## YGa2 (P6/mmm), (11-20) surface, 10.6 Å film
DFT-r2SCAN results
remark: doubtful: it includes the strain energy of another functional's geometry
E_surf: 1.43 J/m²

## ScGaAl2N4 (Cm, no. 8), (010) surface, 6.5 Å thin film
DFT-PBE results
E_surf: 1.55 J/m²

## Zr4CAs4 (I4/mmm), (100) surface, 7.0 Å film
DFT-PBEsol results
E_surf: 0.78 J/m²

## GaAlP2 (Pmc21, no. 26), (010) surface, 20.0 Å thin film
revPBE+D3(BJ) results
remark: doubtful: it includes the strain energy of another functional's geometry
E_surf: 1.23 J/m²

## VN (vanadium mononitride) (P63mc, no. 186), (11-20) surface, 7.4 Å thin film
DFT-PBE results
remark: doubtful: it includes the strain energy of another functional's geometry
E_surf: 1.45 J/m²

## NaSnN (P63mc, no. 186), (11-20) surface, 10.0 Å thin film
vdW-DF-C09 results
remark: doubtful: it includes the strain energy of another functional's geometry
E_surf: 1.06 J/m²

## CrB4 (Immm), (110) surface, 4.8 Å film
BLYP results
remark: doubtful: it includes the strain energy of another functional's geometry
E_surf: 1.73 J/m²

## Ca2SbCl (P3m1, no. 156), (11-20) surface, 9.2 Å thin film
PET-OMAD-S (machine-learned potential) results
E_surf: 0.47 J/m²

## fluorite-type cobalt disilicide, (311) surface, 8.0 Å thin film
DFT-PBE results
remark: doubtful: it includes the strain energy of another functional's geometry
E_surf: 2.00 J/m²

## Cu2Al3 (R-3m, no. 166), (10-11) surface, 4.9 Å thin film
DFT-r2SCAN results
remark: doubtful: it includes the strain energy of another functional's geometry
E_surf: 1.19 J/m²

## Li3Bi (lithium bismuthide) (P63/mmc, no. 194), (0001) surface, 12.8 Å thin film
r2SCAN+D3(BJ) results
remark: doubtful: it includes the strain energy of another functional's geometry
E_surf: 0.48 J/m²

## Ga2Te3 (digallium tritelluride) (Cc, no. 9), (010) surface, 19.3 Å thin film
DFT-PBE results
E_surf: 0.26 J/m²

## RuS2 (ruthenium disulphide) (Pnnm, no. 58), (100) surface, 11.3 Å thin film
DFT-PBEsol results
E_surf: 2.00 J/m²

## Heusler Co2MnGa (Fm-3m), (110) surface, 8.1 Å film
MACE-MPA-0 (machine-learned potential) results
E_surf: 1.98 J/m²

## MnP-type nickel germanide, (001) surface, 11.5 Å thin film
DFT-PBEsol results
E_surf: 1.70 J/m²

## FeSi-type OsSi (P213), (001) surface, 9.5 Å film
DFT-r2SCAN results
remark: doubtful: it includes the strain energy of another functional's geometry
E_surf: 2.92 J/m²

## B2 ScAg (Pm-3m), (110) surface, 14.4 Å film
DFT-PBEsol results
E_surf: 1.29 J/m²

## α-titanium sesquioxide, (0001) surface, 9.3 Å thin film
DFT-PBE results
E_surf: 1.54 J/m²

## MnP-type zirconium monotelluride, (001) surface, 3.5 Å thin film
DFT-PBEsol results
remark: doubtful: it includes the strain energy of another functional's geometry
E_surf: 1.25 J/m²

## Mg2ZnO3 (C2/m), (010) surface, 4.5 Å film
PBE+D3(BJ) results
remark: doubtful: it includes the strain energy of another functional's geometry
E_surf: 2.35 J/m²

## ScZnAlO4 (R3m, no. 160), (11-20) surface, 6.4 Å thin film
DFT-PBE results
remark: doubtful: it includes the strain energy of another functional's geometry
E_surf: 1.22 J/m²

## θ-TaN (P-6m2), (11-20) surface, 7.3 Å film
PET-OMAD-S (machine-learned potential) results
E_surf: 3.09 J/m²

## arsenopyrite-type RuSbTe (P21/c), (001) surface, 6.1 Å film
SevenNet-l3i5 (machine-learned potential) results
E_surf: 0.65 J/m²

## TiTaCN (R3m, no. 160), (11-20) surface, 7.7 Å thin film
DFT-r2SCAN results
E_surf: 3.22 J/m²